According to r²SCAN, Au₉RhLu₅ (I4mm, #107) has a shear modulus of 43 GPa and an E of 116 GPa. According to r²SCAN, static, by perturbation theory, MgSiXe₄F₁₄ (I4, #79) has a powder average of the second-order non-linear coefficient d at zero frequency of 1.93 pm/V and a maximum static SHG coefficient for parallel polarizations of 4.31 pm/V. According to r²SCAN, a (101̄7) slab of ZnSnB₂O₆ (R3̄, #148) has a surface energy per unit area of 0.96 J/m2. According to r²SCAN, DyTbTe₂ (R3̄m, #166) has a cell volume per atom of 29.1 Å3/atom. At the r²SCAN+U level, delafossite copper indium oxide (R3̄m, #166) (temperature: 300, grain: 50) shows a largest principal value of the r2SCAN+U BTE lattice thermal conductivity tensor at 300 K of 38.67 W/m-K, an average lattice thermal conductivity of the isotopically pure crystal at 300 K (BTE, r2SCAN+U) of 31.48 W/m-K, a four-phonon contribution to the total scattering rate of heat-carrying phonons at 300 K (BTE, r2SCAN+U) of 11.3 %, a MFP above which phonons contribute half of κL at 300 K from the Boltzmann transport equation with r²SCAN+U of 173.0 nm, a κL along a at 300 K (BTE, r2SCAN+U) of 26.77 W/m-K and a lattice thermal conductivity along the b axis at 300 K (BTE, r2SCAN+U) of 26.77 W/m-K. According to r²SCAN+rVV10, TaGeSb (P4/nmm, #129) has an E_f of -0.24 eV/atom. At the Boltzmann equation in the hybrid HSE06 level, CrFeF₆ (P312, #149) (temperature: 300) (remark: without scattering by spins) shows an average lattice thermal conductivity at 300 K (HSE06) of 12.4 W/m-K, a phonon thermal conductivity κph in the direction where it is lowest, from the Boltzmann equation with HSE06 at 300 K of 10.34 W/m-K and a κph anisotropy ratio (max/min, 300 K, HSE06-BTE) of 1.60. At the AMSET without the carriers' screening of phonons (r²SCAN's bands fitted to HSE06's, with spin-orbit coupling) level, AuS (C2/m) (temperature: 600, bands: hse06, carriers: holes, doping: 19) shows a p-type carrier mobility at 600 K computed with AMSET of 96 cm²/(V s), an AMSET-calculated p-type mobility at 600 K along the axis with the second-highest mobility of 99 cm²/(V s), a relative contribution of polar optical phonons to hole scattering in the pure crystal at 600 K of 56 %, a 1/τ_POP (holes, pure crystal, 600 K) of 14.9 per ps, a μh (p = 10¹⁹ cm⁻³, 600 K, AMSET) of 52 cm²/(V s) and a hole conductivity σp from AMSET (10¹⁹ holes/cm³, 600 K) of 83 S/cm.